{"compound": "Tl3BiI4Br2", "space_group": "C2", "method": "r²SCAN+rVV10 shifted to the HSE06 gap", "refractive index in the long-wavelength limit": 2.35, "electronic part of the relative permittivity (εel)": 5.51, "n at 589 nm": 2.55, "Δn (long-wavelength limit)": 0.066, "589 nm birefringence": 0.102, "lowest photon energy with direct absorption coefficient α_dir ≥ 1 μm⁻¹ [eV]": 2.98}
{"compound": "C14H15ClO2S", "space_group": "P-1", "method": "r²SCAN+rVV10 shifted to the HSE06 gap", "refractive index in the long-wavelength limit": 1.78, "electronic part of the relative permittivity (εel)": 3.17, "n at 589 nm": 1.82, "Δn (long-wavelength limit)": 0.280, "589 nm birefringence": 0.324, "V-number": 25}
{"compound": "Cu2CoSnS4", "space_group": "I-42m", "method": "r²SCAN shifted to the HSE06 gap", "refractive index in the long-wavelength limit": 3.01, "electronic part of the relative permittivity (εel)": 9.05, "n at 589 nm": 3.94, "Δn (long-wavelength limit)": 0.110, "589 nm birefringence": 0.906, "lowest photon energy with direct absorption coefficient α_dir ≥ 1 μm⁻¹ [eV]": 1.59}
{"compound": "SrAg5F8", "space_group": "I-4m2", "method": "r²SCAN shifted to the HSE06 gap", "refractive index in the long-wavelength limit": 2.61, "electronic part of the relative permittivity (εel)": 6.81, "n at 589 nm": 1.06, "Δn (long-wavelength limit)": 0.985, "589 nm birefringence": 0.871, "lowest photon energy with direct absorption coefficient α_dir ≥ 1 μm⁻¹ [eV]": 1.02}
{"compound": "Na6InBr8", "space_group": "Fm-3m", "method": "r²SCAN+rVV10 shifted to the HSE06 gap", "refractive index in the long-wavelength limit": 2.05, "electronic part of the relative permittivity (εel)": 4.20, "n at 589 nm": 1.78, "lowest photon energy with direct absorption coefficient α_dir ≥ 1 μm⁻¹ [eV]": 1.00, "computed optical absorption onset relative to Eg [eV]": 0.37, "lowest photon energy with direct absorption coefficient α_dir ≥ 10 μm⁻¹ [eV]": 1.00}
{"compound": "SmHoO2Se", "space_group": "P21/m", "method": "r²SCAN shifted to the HSE06 gap", "refractive index in the long-wavelength limit": 2.22, "electronic part of the relative permittivity (εel)": 4.94, "n at 589 nm": 2.31, "Δn (long-wavelength limit)": 0.125, "589 nm birefringence": 0.154, "V-number": 20}
{"compound": "Mn2O(PO4)", "space_group": "Pnnm", "method": "r²SCAN+U shifted to the HSE06 gap", "refractive index in the long-wavelength limit": 1.95, "electronic part of the relative permittivity (εel)": 3.79, "n at 589 nm": 2.06, "Δn (long-wavelength limit)": 0.377, "589 nm birefringence": 0.525, "lowest photon energy with direct absorption coefficient α_dir ≥ 1 μm⁻¹ [eV]": 1.78}
{"compound": "MgHgNiF6", "space_group": "P-31c", "method": "r²SCAN+U shifted to the HSE06 gap", "refractive index in the long-wavelength limit": 1.57, "electronic part of the relative permittivity (εel)": 2.46, "n at 589 nm": 1.59, "Δn (long-wavelength limit)": 0.005, "589 nm birefringence": 0.005, "V-number": 42}